Computed values

low-density a-InGaZnO4 (ρ = 4.75 g/cm³), O atom (bonded to 2 In and 1 Ga; 3.67 Å from the defect) at an O vacancy (charge 0; the missing O was bonded to 2 In and 1 Zn; nearest metals In at 1.8 Å, Zn at 2.2 Å, In at 2.5 Å, Ga at 3.3 Å and In at 3.6 Å); HSE06 on r2SCAN geometries (remark: such values missed their lab check; a learned potential made the glass; includes a lasting rearrangement of the glass); ¹⁷O QCC (C_Q) 5.38 MHz